Zr8Al4CN3 (P-3m1), lead-on-aluminum substitution (PbAl) (site 2 of 2), 1 of 12 replaced
functional: r2SCAN+SOC
remark: doubtful: it includes the strain energy of another functional's geometry
substitution energy E_sub: 0.30 eV

PdSnS (Pca21)
functional: PET-MAD-S 1.6 (machine-learned potential)
compression modulus: 99 GPa

Ag3Al (C2/m), lead-on-aluminum substitution (PbAl), 1 of 8 replaced
functional: r2SCAN
substitution energy E_sub: 0.82 eV

Ti3Cu4Si2 (P-62m), (10-10)-oriented surface, 10.5 Å thick
functional: HSE06
electronic DOS in a window of about ±0.2 eV centered on the Fermi energy: 0.360 states/eV per atom

Sr2TcO4 (I4/mmm), (001)-oriented surface, 6.4 Å thick
functional: PBEsol
specific surface energy: 0.79 J m⁻²

Sc6GeSe2S3 (C2/m), (010)-oriented surface, 5.6 Å thick
functional: HSE06
work function: 2.80 eV

ScGeSbSe4 (R3m), neutral selenium vacancy (VSe) (next to 3 Sc), 28 atoms per supercell
functional: r2SCAN+rVV10
average nearest-neighbor outward relaxation at the defect site: 0.013 Å
maximum displacement of a host atom from its unrelaxed position: 0.293 Å

TaPtNiCu (I-4m2), (100)-oriented surface, 7.5 Å thick
functional: r2SCAN
specific surface energy: 2.49 J m⁻²

Ga4NAs2Sb (Fmm2)
functional: r2SCAN
atomic volume: 20.5 Å³/atom

PtNiF2 (R-3m), (11-20) surface, 4.2 Å film
functional: PBEsol
work function: 5.02 eV

CsRb2IrO4 (I-4m2)
functional: HSE06
remark: doubtful
computed widest gap in the density of states around EF: 1.613 eV

La3CoGa3Sn2 (P-62m), (10-10)-oriented surface, 6.4 Å thick
functional: GAM
remark: doubtful: it includes the strain energy of another functional's geometry
specific surface energy: 0.55 J m⁻²

In2Sn3S7 (P21/m), neutral tin vacancy (VSn) (site 1 of 3), supercell size: 48 atoms, reference: pure elements
functional: MACE-MPA-0 (machine-learned potential)
defect formation energy: 1.15 eV

Sn2BiSbSe5 (Cm), (010) surface, 8.8 Å film
functional: HSE06
computed band gap Eg: 0.71 eV

zinc-blende BePo (F-43m)
functional: HSE06
a-axis lattice constant: 5.838 Å
ρ: 7.278 g/cm^3
average nearest-neighbor distance ⟨dNN⟩: 2.528 Å
minimum atomic pair distance r_min: 2.528 Å
lab value: a = 5.838 Å (zincblende, 298 K), density 7.3 g/cm³ (sphalerite)

CaIrSn (P-62m), (10-10) surface, 12.4 Å film
functional: HSE06
remark: doubtful: it includes the strain energy of another functional's geometry
specific surface energy: 1.13 J m⁻²

Sn2Ge4SeTe5 (Pm), neutral tellurium vacancy (VTe) (site 3 of 5), 24 atoms per supercell
functional: HSE06
computed E_LUMO − E_HOMO: 0.196 eV

WMoCu2Al8 (P312), neutral molybdenum antisite on the copper site (MoCu) (next to 9 Al and 3 W), 36 atoms per supercell
functional: HSE06
electronic DOS in a window of about ±0.4 eV centered on the Fermi energy: 0.351 states/eV per atom

La2Zn2CdGa2 (C2/m)
functional: r2SCAN
electronic DOS in a window of about ±0.4 eV centered on the Fermi energy: 0.534 states/eV per atom
arithmetic mean of the Voigt and Reuss shear moduli: 32.18 GPa
Hill Young's modulus EH: 82.59 GPa
ΔE_mix vs. C2/m La2Zn3Ga2 and C2/m La2Cd3Ga2: -26.11 meV/atom
VRH Poisson's ratio: 0.283
longitudinal wave speed cL in a polycrystal: 3.909 km s⁻¹

SrCaNiZn (R3m), (11-20)-oriented surface, 4.2 Å thick
functional: PBEsol
specific surface energy: 0.69 J m⁻²

Sc5Ir6Sn (C2/m), niobium-on-scandium substitution (NbSc) (site 2 of 3), 1 of 10 replaced
functional: r2SCAN+SOC
substitution energy E_sub: 1.45 eV

Mg2Ag2In (P4/mbm), (100)-oriented surface, 3.8 Å thick
functional: PET-OMat-S (machine-learned potential)
specific surface energy: 0.74 J m⁻²

thortveitite-type yttrium disilicate, silver-on-yttrium substitution (AgY), 1 of 6 replaced
functional: r2SCAN
substitution energy E_sub: 11.46 eV

Mo3RuFe8 (P3m1), neutral Mo-on-Fe antisite (site 2 of 4), 36-atom cell, from the pure elements
functional: r2SCAN
remark: doubtful: it includes the strain energy of another functional's geometry
defect formation energy: 1.25 eV